First-principles data

r²SCAN molecular dynamics run on initially bare TiN(111), ending in Ti, then modified (N replaced by 3 Cl: 3.2 per nm²), recoil ejection of Cl from the surface, outermost Cl atom with 3 Cl-Ti bonds to the surface, 5.047 eV recoil along the outward surface normal, 0.93 nm² cell, 0 K, single trajectory finished: instantaneous restoring force experienced by Cl at time 10.07 fs = 2.00 eV/Å, instantaneous restoring force experienced by Cl at time 21.82 fs = 1.82 eV/Å, instantaneous restoring force experienced by Cl at time 35.43 fs = 1.46 eV/Å, instantaneous restoring force experienced by Cl at time 48.54 fs = 1.14 eV/Å, instantaneous restoring force experienced by Cl at time 65.38 fs = 0.77 eV/Å, instantaneous restoring force experienced by Cl at time 85.03 fs = 0.49 eV/Å